crystal & symmetry & case & method & result \\
\hline
Y3Sc2AlN6 (yttrium scandium aluminum nitride) & Cmmm & - & PBEsol & V/N 12.6 Å³/atom \\
In6NP4As & R3 & biaxially strained by -2% in the (0001) plane & HSE06 & calculated smallest direct gap 0.511 eV \\
V-Mn-Fe-Ru compound V2MnFeRu4 & I4/mmm & - & PBEsol & V/N 12.9 Å³/atom \\
Ti5Ni3 & P4/mmm & - & PET-OMat-S (machine-learned potential) & lowest q = 0 optical phonon frequency ν_opt (minus sign if imaginary) 82.15 cm^-1 \\